Ga dangling bond with N_3 back-bonding and an added H, near the SiO2-on-GaN(1-100) interface, 0.7 Å into the GaN from interface 2
functional: HSE06
remark: one site in one model; a lower structure may be missing; not checked against measurements
binding energy (positive if bound) relative to interstitial H 5.7 Å into the GaN (Fermi level at mid-gap of GaN): 0.67 eV
binding energy (positive if bound) relative to interstitial H 5.7 Å into the GaN (Fermi level at the CBM of GaN): 2.69 eV